First-principles data

r2SCAN+rVV10 run on α-cristobalite SiO2(101) with 4.9 single silanols per nm², etch step (*NH)SiF3 + HCl(g) → *NH2 + SiClF3(g) (HCl breaking the last Si-N back bond), 1.63 nm² cell (remark: the reference surface relaxed to a lower form; the saddle covers only a later part of the step) finished: change in the cell's outward dipole (at the transition state, from the surface before the step) = 0.02 e Å
r2SCAN+rVV10 run on Si(111), with one CH3 on each top Si atom, etch step (*Si)3Si(CH3) + HBr(g) → (*Si)2SiBr(CH3) + *SiH (HBr breaking the Si-Si back bond), 1.15 nm² cell finished: change in the cell's outward dipole (after the step, with any gaseous product gone, from the surface before the step) = -0.15 e Å